Formula  Space group  Functional  Result
La2NiPd intermetallic  P21/m  DFT (r2SCAN)  La 5d orbital occupancy per atom 2.2; occupied La 5d band centre relative to E_F -2.03 eV; La 4f orbital occupancy per atom 0.2; occupied La 4f band centre relative to E_F -1.84 eV; Ni 3d orbital occupancy per atom 8.9; occupied Ni 3d band centre relative to E_F -1.68 eV
La8O5N3  R-3m  DFT (r2SCAN)  E_f -2.55 eV per atom
La2Au3ZnGa4 intermetallic  P-4m2  DFT (r2SCAN)  width of the photon-energy range with hyperbolic dispersion 0.00 eV; absorptive part ε_2 of the interband dielectric function averaged from 800 to 2500 nm 28
Cs2RbCd2Br7 (cesium rubidium cadmium bromide)  I4/mmm  r2SCAN+rVV10  electron band mass 0.40 m₀
La2Au3ZnIn4  P-4m2  DFT (r2SCAN)  CIE L* 77; a* value 4; color parameter b* 4; CIE 1976 a,b chroma 6
K3In2As3 (potassium indium arsenide)  Cmce  r2SCAN+rVV10  electron effective mass along the a axis 0.16 m₀; effective electron mass in the b direction 0.16 m₀; electron effective mass along the c axis 0.18 m₀
FeAm3O6 (iron americium oxide)  Cmc21  r2SCAN+U  O 2p orbital occupancy per atom 4.8; occupied O 2p band centre relative to the VBM -4.31 eV
NiBrCl2  P-1  r2SCAN+U+rVV10 shifted to the HSE06 gap  calculated offset of the absorption onset above the band gap 0.01 eV; threshold energy for direct absorption of 10 per micrometer 3.85 eV; α at 589 nm (direct transitions only) 0.00 per μm; ideal solar conversion efficiency of a 0.5 micron thick PV cell without phonon-assisted absorption 13.6 %
V2SrSbO8  C2/m  r2SCAN+U  ratio of absorption cross-section to particle volume for a small sphere suspended in water at wavelengths of 400 to 700 nm 5.3 μm²/μm³; ratio of absorption cross-section to particle volume for a small sphere suspended in water at wavelengths of 700 to 1350 nm 8.8 μm²/μm³
RbAgYCl6 (rubidium silver yttrium chloride)  C2  r2SCAN+rVV10  calculated smallest direct band-gap energy E_g,dir 0.75 eV
Ni3Sn4 intermetallic  R-3m  DFT (r2SCAN)  mean atoms-in-molecules (AIM) charge on Ni -0.46 e; mean atoms-in-molecules (AIM) charge on Sn 0.35 e
CsGdCrS3 (cesium gadolinium chromium sulfide)  Cmcm  r2SCAN+rVV10 shifted to the HSE06 gap  RI (long-wavelength limit) 2.22; optical dielectric constant 4.91; 589 nm refractive index 2.39; long-wavelength Δn 0.259; birefringence at 589 nm 0.401; threshold energy for direct absorption of 1 per micrometer 2.27 eV
Sc5VRu6  Cmmm  DFT (r2SCAN)  volume 15.7 Å3/atom
C7H5NO5Sr  P-1  r2SCAN+rVV10  pressure derivative of the band gap -23.0 meV/GPa; calculated change in band gap per unit volumetric strain 0.77 eV; calculated change in the smallest direct energy gap per unit volumetric strain 0.78 eV; incompressibility K 33.6 GPa
AlY9Si3S21  R3  hybrid DFT (HSE06)  calculated band-gap energy 3.13 eV
Li4MgNi3O8 (lithium magnesium nickel oxide)  P2/c  r2SCAN+U shifted to the HSE06 gap  calculated offset of the absorption onset above the band gap 0.37 eV; threshold energy for direct absorption of 10 per micrometer 2.34 eV; α at 589 nm (direct transitions only) 0.21 per μm; ideal solar conversion efficiency of a 0.5 micron thick PV cell without phonon-assisted absorption 16.0 %